Calculated properties

bare Ru(0001) surface, reaction [C2H3O2]* + HfI4 → I* + [C2H3O2]HfI3* at a full inhibitor layer of acetic acid (bound by AcOH → C2H3O2* + ½ H2; 7.6 per nm²), simulation cell cross-section 1.57 nm² / r2SCAN+rVV10 / q_B(reacting Ru, TS) from Bader charge analysis: 0.07 e / q_B(reacting O, TS) from Bader charge analysis: -1.23 e / q_B(reacting Hf, TS) from Bader charge analysis: 2.18 e / q_B(reacting I, TS) from Bader charge analysis: -0.34 e